First-principles data

## Bi2Cl2STe (space group P3m1, no. 156), uniaxially strained by +2% along [0001]
rVV10 results
strain energy: 0.774 meV atom⁻¹
σ_uniaxial (tensile > 0): 0.393 GPa

## wurtzite MgO (space group P63mc)
r2SCAN results
directionally averaged lattice thermal conductivity κ_L at 300 K: 111.2 W/(m·K)
lattice thermal conductivity κ_⊥ (normal to c) at 300 K: 101.4 W/(m·K)
lattice thermal conductivity parallel to c (300 K): 130.6 W/(m·K)
lattice thermal conductivity (κ_xx + κ_yy + κ_zz)/3 at 300 K with one isotope per element: 123.6 W/(m·K)
measured: MgO (Fm-3m): thermal conductivity 42 W/(m K) (ceramic, 293 K, commercial material), thermal conductivity 38 W/(m K) (polycrystal, 311 K, spectroscopically pure); MgO (NaCl structure, Fm-3m): thermal conductivity 37 W/(m K)